## Ti2C (space group Fd-3m)
DFT-LDA results
average DOS within approximately ±0.4 eV of the Fermi level: 0.531 states/eV per atom

## MoN (space group P63/mmc)
DFT-LDA results
average DOS within approximately ±0.4 eV of the Fermi level: 0.447 states/eV per atom

## Co3S4 (space group Fd-3m), Ni substituting for Co (4-fold site), 16.7% Ni
DFT (PBEsol) results
average DOS within approximately ±0.4 eV of the Fermi level: 0.553 states/eV per atom

## SiGeS2Se2, substitutional Sb on the Ge site in a sheet, 25% Sb substitution
PBE+D3 results
average DOS within approximately ±0.4 eV of the Fermi level: 0.138 states/eV per atom

## Ti4C3N (space group Pm-3m, cubic)
DFT-LDA results
average DOS within approximately ±0.4 eV of the Fermi level: 0.243 states/eV per atom

## NbMoN2 (space group Imm2, orthorhombic), substitutional S on the N site (next to 4 Mo and 2 Nb), 6.25% S substitution
DFT (PBEsol) results
average DOS within approximately ±0.4 eV of the Fermi level: 0.421 states/eV per atom

## Si4CGe3 (space group Amm2, orthorhombic), neutral Ge-site vacancy (site 2 of 2), cell size N_atoms = 32
GFN1-xTB (tight binding) results
average DOS within approximately ±0.4 eV of the Fermi level: 0.243 states/eV per atom

## CoPt2NiSi4 (space group Pm), neutral Co-on-Pt antisite (next to 2 Co, 2 Pt and 6 Si), 32-atom cell
DFT (r2SCAN) results
average DOS within approximately ±0.4 eV of the Fermi level: 0.258 states/eV per atom

## CoNi3Ge2Si2 (space group Pm)
DFT (r2SCAN) results
average DOS within approximately ±0.4 eV of the Fermi level: 0.309 states/eV per atom

## C15 HfV2, neutral antisite Hf on the vanadium sublattice, cell size N_atoms = 24
DFT (PBEsol) results
average DOS within approximately ±0.4 eV of the Fermi level: 1.756 states/eV per atom

## Ba2RuSnO6 (space group P4/mmm, tetragonal), substitutional Cr on the Sn site, on 1 of 4 sublattice sites
DFT (r2SCAN) results
average DOS within approximately ±0.4 eV of the Fermi level: 0.267 states/eV per atom
spin polarization ratio near the Fermi energy: -20.38 %
largest atomic spin magnetic moment: 2.117 Bohr magnetons

## Zr2Fe (space group I4/mcm, tetragonal), neutral interstitial Fe, cell size N_atoms = 24
DFT (PBEsol) results
average DOS within approximately ±0.4 eV of the Fermi level: 1.036 states/eV per atom